First-principles data

At the LDA level, trigonal ZrPI (P3m1) shows a bulk modulus of 35 GPa.

At the SevenNet-l3i5+D3(BJ) (machine-learned potential) level, monoclinic Sc3Ga2AlN6 (Cm) shows a bulk modulus of 206 GPa.